DFT results

Q: What does r²SCAN give for low-density amorphous InGaZnO₄ (4.75 g/cm³) with one O atom replaced by N (O site with d(O–Ga) = 1.80 Å and d(O–Zn) = 1.91, 2.10 Å in the defect-free cell) (remark: a learned potential made the glass; not checked against measurements, and a related check on crystals missed; one site in one model)?
A: The transition level above valence band (+1/-1) is 0.75 eV.

Task: estimate the r²SCAN+rVV10 result for the etch step (*O)SiF3 + H(g) → *OH + SiF3(g) (H• breaking the last Si-O back bond, from the O side; once the site has reacted with 2 HF) on α-cristobalite SiO₂(101) with a surface F concentration of 4.9 × 10¹⁴ atoms/cm² (cell area 1.63 nm²).
Answer: O-H distance at the transition state (a bond that the reaction forms) 1.24 Å, Si-O distance at the transition state (a bond that the reaction breaks) 1.96 Å and lower bound on the transition state's imaginary frequency 1017 cm-1

Q: What does HISS give for oxygen vacancy near the a-SiO₂/a-InGaZnO₄ interface (6.4 Å into the amorphous InGaZnO4 from interface 1, total charge 0, reaction: the O vacancy + H2 → 2 H on its cations) (remark: one path at one site in one model; the reactants have a lower arrangement; not checked against measurements)?
A: The forward barrier is 0.25 eV and the reaction energy (final less initial state) is -1.30 eV.

Task: estimate the r²SCAN result for shear displacement of 1/6[-1-12] across the (111) slip plane in PbSe (lead monoselenide) in Fm-3m (remark: not checked against measurements; the crystal is soft or unstable, so it depends on the cell's height).
Answer: unstable stacking fault energy (relaxed only along the normal) 295 mJ/m², fraction of the slip at the energy's maximum (relaxed only along the normal) 0.76, greatest restoring stress (relaxed only along the normal) 2.66 GPa and fault energy after the whole slip (relaxed only along the normal) 281 mJ/m²

Q: What does optB88-vdW//rev-vdW-DF2 give for SiBr₃CH₃* → SiBr₂CH₃* + Br* on the Si-terminated C54-TiSi₂(111) surface (remark: the same calculation in rev-vdW-DF2 missed its lab check)?
A: The activation barrier from the adsorbed reactant is 0.54 eV and the energy of the transition state relative to the gas-phase reactant is -0.06 eV.

Q: What does a collision-limit estimate on CCSD(T)//PBE0-D3(BJ) give for the gas-phase reaction BH2(OMe) → BH2 + OMe (remark: not checked against measurements)?
A: The log10 of an upper bound on the high-pressure rate constant in s⁻¹ (200 °C) is -46.3, the log10 of an upper bound on the high-pressure rate constant in s⁻¹ (300 °C) is -34.9 and the log10 of an upper bound on the high-pressure rate constant in s⁻¹ (400 °C) is -27.0.

Q: What does LAK on r²SCAN geometries give for a Ga atom (bonded to 4 O at 1.81 to 1.86 Å) (the lower in coupling of 2 such) in amorphous Ga2O3 (defect-free, quenched sample 4) (remark: such values missed their lab check; a learned potential made the glass)?
A: The quadrupole coupling C_Q of ⁷¹Ga is 7.5 MHz.

Q: What does r²SCAN give for bulk diffusion of fluorine in bcc tungsten (remark: this method missed its lab check)?
A: The migration barrier of the interstitial F is 0.37 eV.

Q: What does rev-vdW-DF2 give for the reaction Al(CH2CHCH2)(N(CH3)2)* → Al(N(CH3)2)* + CH2CHCH2* on Al/Ni-terminated NiAl(110) (remark: this method missed its lab check)?
A: The activation barrier from the adsorbed reactant is 0.91 eV.

Task: estimate the HSE result for a single K atom adsorbed on a suspended 2H-WS₂ monolayer (remark: depends on the cell's size; not checked against measurements).
Answer: formation energy when neutral (from bcc K) -0.37 eV

Q: What does PBE0-D3(BJ)/SMD//B3LYP-D4 give for the aqueous cleavage of the Si-O bond of Si(CH3)3-OSiH3 (a cluster model of a low-k organosilicate) by HF with acetic acid (3 extra explicit H2O, [preassociated etchant] = 1 M, direct route, no adduct) (remark: this method missed its lab check; the change with temperature is unreliable)?
A: The log10 of the Eyring rate per bond in s⁻¹ (80 °C, 1 mol/L of preassociated etchant) is -3.2.

Task: estimate the PBEsol ΔSCF on r²SCAN+rVV10 geometries result for a C atom (in C6H18N3Ti; bonded to 3 H and N; C-N 1.44 Å) of the adsorbed product of the step Ti(NMe2)4 → Ti(NMe2)3* + NMe2* on bare Ru(0001) slab (surface coverage 0.99 nm⁻²) (remark: not checked against measurements; the product may have lower forms; the hole is probably overscreened in this small cell).
Answer: core-level C 1s binding-energy shift (relative to C bonded to 3 H and N in gaseous Ti(NMe2)4, after adding the adsorbate-free surface's work function) -0.22 eV